Simulation summary

Q: What does r2SCAN meta-GGA give for the 48 In atoms in amorphous In-Zn-O with In:Zn = 2:1 (defect-free, quenched sample 6) (remark: not checked against measurements; a learned potential made the glass)?
A: The atom-to-atom spread (1σ) of the initial-state In 1s shift is 0.26 eV, the lowest initial-state In 1s core-level shift (CLS) with respect to the mean binding energy is -0.50 eV and the maximum initial-state In 1s binding-energy shift relative to the mean over these atoms is 0.45 eV.